{"compound": "HgZn4S3Se2", "space_group": "Imm2", "method": "PET-OMat-S (machine-learned potential)", "lowest optical-branch frequency at the BZ center (negative for an imaginary mode) [1/cm]": 32.57}